Simulation summary

With r2SCAN+D3(BJ), we obtain for monoclinic C₇H₄Cl₂Se (P2₁/m, #11) a B0 of 11 GPa.

Calculations on rhombohedral Cd₆S₅Se (R3m, #160) with Stillinger-Weber (force field) yield a B0 of 60 GPa.

Calculations on cubic AgLa₂Si (Fm3̄m, #225) with optB86b-vdW yield a B0 of 63 GPa.

With DFT (PBEsol), we obtain for tetragonal GaPd₄Pt₄ (I4/mmm, #139) a B0 of 236 GPa.

With DFT (r2SCAN), we obtain for CuAu-ordered In₀.₅Ga₀.₅Sb a B0 of 47 GPa.

With rVV10, we obtain for CaH2O2 (P-3m1) a B0 of 41 GPa. Experiment gives it a bulk modulus of 33 GPa.

Calculations on tetragonal RuMo₈ (I4/mmm, #139) with DFT (r2SCAN) yield a B0 of 274 GPa.

With MACE-MPA-0 (machine-learned potential), we obtain for trigonal zinc arsenide (P3̄m1, #164) a B0 of 66 GPa.

With MACE-MPA-0 (machine-learned potential), we obtain for rhombohedral BiSr₂SbO₆ (R3̄, #148) a B0 of 117 GPa.

Calculations on cubic AlFeNbMg (F4̄3m, #216) (keeping the MgNbRuAl lattice) with DFT (PBEsol) yield a B0 of 111 GPa.

With rVV10, we obtain for monoclinic C₉H₃F₂NO₂S (C2/c, #15) a B0 of 13 GPa.

Calculations on Ba8Te3SeH8 (C2/m) with PET-OMat-S (machine-learned potential) yield a B0 of 30 GPa.

Calculations on orthorhombic BiGaTe (Pnma, #62) with PET-OMat-S (machine-learned potential) (remark: doubtful: it relaxed to a cell whose proportions differ from the given one's by over 8%) yield a B0 of 18 GPa.

Calculations on Ga2AlN2P (Imm2) with PET-MAD-S 1.6 (machine-learned potential) yield a B0 of 142 GPa.

Calculations on HfSn2PtSe8 (P2/m) with vdW-DF2 yield a B0 of 26 GPa.

Calculations on orthorhombic Sn₃NiMn₂ (Cmmm, #65) with DFT (r2SCAN) yield a B0 of 61 GPa.

Calculations on cubic SnRuLa₃ (Pm3̄m, #221) with optPBE-vdW yield a B0 of 52 GPa.

Calculations on MgCoGa (P4/nmm) with PET-OMat-S (machine-learned potential) yield a B0 of 74 GPa.

Calculations on IrNiAg3Pt2 (Cm) with SevenNet-l3i5 (machine-learned potential) yield a B0 of 146 GPa.

Calculations on monoclinic SnPb₅Te₆ (C2/m, #12) with GFN1-xTB (tight binding) yield a B0 of 98 GPa.

With DFT (r2SCAN), we obtain for orthorhombic AlCuNb (Imma, #74) (keeping the ZrCuAl lattice) a B0 of 100 GPa.

Calculations on triclinic GaSc₂YN₄ (P1, #1) (P1 site ordering, fraction of unlike pairs = 54%) with MACE-MPA-0 (machine-learned potential) yield a B0 of 156 GPa.

Calculations on rhombohedral Al₄CuCaGe₂ (R3̄m, #166) with PET-OMat-S (machine-learned potential) yield a B0 of 65 GPa.

Calculations on CoAg3Cu4 (P2/m) with SevenNet-0 (machine-learned potential) yield a B0 of 111 GPa.